Computed values

formula & space group & system & functional & electron effective mass [mₑ] \\
\hline
As6 Ge3 Mg4 P2 Si1 & P1 & +1.5% [001] uniaxial strain, lateral dimensions fixed & PBEsol & 0.11 \\